DFT results

VB2 deposited on 3C-SiC(110) | r2SCAN with HSE06 band edges (remark: this method failed its lab check) | electron barrier: 0.63 eV | hole barrier: 1.59 eV
Pd7Se4(010) (P21212)/Lu2O3(110) (Ia-3) stack | r2SCAN+rVV10 with HSE06 band edges (remark: this method failed a lab check: a barrier's change between two metals on one substrate) | electron barrier: 2.95 eV | hole barrier: 2.77 eV
YGa2 deposited on β-Ga2O3(010) | r2SCAN with HSE06 band edges (remark: this method failed its lab check) | electron barrier: 0.04 eV | hole barrier: 4.15 eV
HoTl(110) (Pm-3m)/BaTiO3(100) (P4mm) stack | r2SCAN+rVV10 with HSE06 band edges (remark: this method failed a lab check: a barrier's change between two metals on one substrate; 4f levels left out) | electron barrier: 0.03 eV | hole barrier: 3.26 eV
Cr(110) in contact with LiNbO3(11−20) | r2SCAN+rVV10 with HSE06 band edges | electron barrier: 0.82 eV
Ni(001) in contact with SnO2(110) | r2SCAN+rVV10 with HSE06 band edges | electron barrier: -0.02 eV
Rh(001) in contact with Sr-terminated SrZrO3(101) | r2SCAN+rVV10 with HSE06 band edges | electron barrier: 2.10 eV
WTe2(001) (Pmn21)/BP(110) (F-43m) stack | r2SCAN+rVV10 with HSE06 band edges (remark: this method failed a lab check: a barrier's change between two metals on one substrate) | electron barrier: 0.93 eV | hole barrier: 1.02 eV
VB on GaAs(001) | r2SCAN with HSE06 band edges (remark: this method failed its lab check) | electron barrier: 0.65 eV | hole barrier: 0.58 eV
IrSi deposited on 3C-SiC(001) | r2SCAN with HSE06 band edges (remark: this method failed its lab check) | electron barrier: 0.56 eV | hole barrier: 1.66 eV
MoSi2 deposited on Si(001), with interfacial N | r2SCAN with HSE06 band edges (remark: this method failed its lab check) | electron barrier: 0.63 eV | hole barrier: 0.49 eV
Fe(110) on LiAlO2(100) (γ-LiAlO2 structure) | r2SCAN+rVV10 with HSE06 band edges | electron barrier: 2.44 eV
As substituting for Ge or Si at the C49-TiSi2(010)/Si0.5Ge0.5(001) interface, 1.62×10¹⁴ per cm² | DFT (r2SCAN) (remark: an idealized interface; this method failed its lab check) | electron barrier: 0.48 eV | hole barrier: 0.11 eV
ScRe2 deposited on GaP(001) | r2SCAN with HSE06 band edges (remark: this method failed its lab check) | electron barrier: 1.08 eV | hole barrier: 1.16 eV
Au(100) (Fm-3m)/Ca4Al6O13(100) (I-43m) stack | r2SCAN+rVV10 with HSE06 band edges (remark: this method failed a lab check: a barrier's change between two metals on one substrate) | electron barrier: 2.69 eV | hole barrier: 2.91 eV
monolayer HfS2 on TaC(100) | r2SCAN+rVV10 with HSE06 band edges (remark: this method failed a lab check: a barrier's change between two contacts, against spectra) | electron barrier: 0.262 eV | hole barrier: 1.791 eV
Y2C(10-14) (R-3m)/ScBO3(10-14) (R-3c) stack | r2SCAN+rVV10 with HSE06 band edges (remark: this method failed a lab check: a barrier's change between two metals on one substrate) | electron barrier: 1.11 eV | hole barrier: 5.21 eV
InP/amorphous Dy0.8Mg0.2O1.4 interface | r2SCAN with hybrid band edges (remark: a learned potential made the glass; this method failed its lab check; 4f levels left out) | electron barrier: 2.198 eV | hole barrier: 1.894 eV
PtGe on BAs(001) | r2SCAN with HSE06 band edges (remark: this method failed a lab check: a barrier's change between two contacts on one III–V crystal; this method failed a lab check: a barrier's change between two nitrides or other such compounds on Si or Ge) | electron barrier: 1.25 eV | hole barrier: 0.51 eV
AuSn deposited on 6H-SiC(000-1) | r2SCAN with HSE06 band edges (remark: this method failed its lab check) | electron barrier: 1.63 eV | hole barrier: 1.28 eV
PtGe2(010) (Pnnm)/Ag2ZnSiS4(010) (Pc) stack | r2SCAN+rVV10 with HSE06 band edges (remark: this method failed a lab check: a barrier's change between two metals on one substrate) | electron barrier: 1.46 eV | hole barrier: 1.52 eV
S in place of Si at the interface of Ti5Si3(10-11) on Si(001), 1.69×10¹⁴ per cm² | DFT (r2SCAN) (remark: another sort of site lies lower; a lone dopant may differ; an idealized interface; this method failed its lab check) | electron barrier: 0.10 eV | hole barrier: 0.68 eV
Au(001) in contact with CaF2(111) | r2SCAN+rVV10 with HSE06 band edges | electron barrier: 4.57 eV
VNi3 on O-terminated diamond(110) | r2SCAN with HSE06 band edges (remark: this method failed its lab check) | electron barrier: 3.43 eV | hole barrier: 1.87 eV
1L MoSSe (Se side down) on a Mo(110) electrode | r2SCAN+rVV10 with HSE06 band edges (remark: this method failed a lab check: a barrier's change between two contacts, against spectra) | electron barrier: 0.867 eV | hole barrier: 1.081 eV
Sb2Te(0001) (P-3m1)/CuAlO2(10-10) (P63/mmc) stack | r2SCAN+rVV10 with HSE06 band edges (remark: this method failed a lab check: a barrier's change between two metals on one substrate) | electron barrier: 1.68 eV | hole barrier: 1.83 eV
Au(111) in contact with tetragonal zirconia-type HfO2(001) | r2SCAN+rVV10 with HSE06 band edges | electron barrier: 2.15 eV; vs experiment: Au on HfO2: Schottky barrier for electrons = 3.7 eV (ALD film on (100) Si, internal photoemission)
HfRh on In2AsP(110) | r2SCAN with HSE06 band edges (remark: this method failed its lab check) | electron barrier: -0.16 eV | hole barrier: 0.91 eV
PtAl2 deposited on diamond(001) | r2SCAN with HSE06 band edges (remark: this method failed its lab check) | electron barrier: 4.68 eV | hole barrier: 0.61 eV
Mo3Si deposited on c-BN(110) | r2SCAN with HSE06 band edges (remark: this method failed its lab check) | electron barrier: 2.64 eV | hole barrier: 3.14 eV
Pt2Si deposited on Si(001), with interfacial Cl | r2SCAN with HSE06 band edges (remark: this method failed its lab check) | electron barrier: 0.69 eV | hole barrier: 0.43 eV
Co(0001) on SiC(110) (zinc blende structure) | r2SCAN+rVV10 with HSE06 band edges | electron barrier: 0.47 eV; vs experiment: Co on SiC: Schottky barrier for electrons = 1.4 eV (300 K, n-type; average where reported values spread)